Calculated properties

## Hf2Zr2CN (Cmmm), (100) face, 11.3 Å thick film
r2SCAN+SOC results
remark: doubtful: it includes the strain energy of another functional's geometry
surface energy: 2.20 J/m2

## RbLi2YCl6 (R-3), (11-20) surface, 13.0 Å film
PBEsol results
surface energy: 0.24 J/m2